First-principles data

Formula	Space group	Case	Functional	Remark	Result
TiMo$_{2}$AlC$_{2}$ MAX phase	-	Re at the Mo position, 1 of 16 replaced	DFT-PBEsol	-	density of states within about 0.4 eV of the Fermi level 0.441 states/eV per atom
MnFe$_{2}$Co$_{8}$Ni	No. 35	neutral Co vacancy defect (next to 11 Co and 1 Ni), supercell of 36 atoms	DFT-r2SCAN	-	density of states within about 0.4 eV of the Fermi level 0.814 states/eV per atom; spin polarisation near the Fermi level -64.79 %; largest spin moment on one atom 3.567 μB
Cd$_{3}$Zn$_{3}$S$_{2}$Se$_{4}$	No. 6	-	DFT-PBEsol	-	electron effective mass 0.09 electron masses
PbSn2S2Se	Cmc21	(110) surface, 17.0 Å film	HISS	doubtful: it includes the strain energy of another functional's geometry	surface energy 0.0 J/m²
Co4ZrNbGe4	Cmmm	-	WC	-	density of states within about 0.4 eV of the Fermi level 0.729 states/eV per atom
In$_{2}$AlPAs$_{2}$	No. 1	-	DFT-HSE06	-	calculated widest gap near the Fermi level 1.489 eV; calculated gap between filled and empty levels 1.489 eV
Ti2NbRh3	P4/mmm	(110) surface, 8.2 Å film	optB88-vdW	-	density of states within about 0.2 eV of the Fermi level 0.909 states/eV per atom
CaSn$_{2}$Te$_{3}$	-	slab cut parallel to the (001) plane, approximately 13 Å thick, {110} in cubic notation, with selenium replacing the outermost tellurium	DFT (LDA)	-	electron affinity 4.6 eV
YScIr	No. 62	(001) surface plane, 12.8 Å thin film	HSEsol	doubtful: it includes the strain energy of another functional's geometry	surface energy 1.3 J/m²
SnCd$_{2}$HgSe$_{4}$	No. 82	-	HLE16	doubtful	electron effective mass 0.51 electron masses
LiCaGaN$_{2}$	No. 14	(010) surface plane, 13.8 Å thin film	r2SCAN+D4	-	ionization energy 4.0 eV
delafossite CuInO2	R-3m	Ni substituting for In, 1 in 7	DFT-PBEsol	-	substitution energy 2.3 eV
Ti$_{4}$Ir$_{3}$	No. 2	-	MACE-MPA-0 (machine-learned potential)	doubtful	formation energy -0.8 eV per atom
CaPt$_{2}$GaSi	No. 67	Fe at the Pt position (5-fold site), 1 of 12 replaced	r2SCAN+rVV10	-	density of states within about 0.4 eV of the Fermi level 0.516 states/eV per atom; spin polarisation near the Fermi level -4.27 %; net spin moment of the cell 2.885 μB; largest spin moment on one atom 2.592 μB
NbCr	No. 221	neutral Cr vacancy defect, supercell of 32 atoms	r2SCAN+rVV10	-	density of states within about 0.4 eV of the Fermi level 1.035 states/eV per atom
Cd$_{3}$Hg$_{5}$Te$_{8}$	No. 8	neutral interstitial H, 32-atom cell, μ$_{i}$ = μ$_{i}$(pure element)	DFT-HSE06	doubtful: it includes the strain energy of another functional's geometry	formation energy 1.6 eV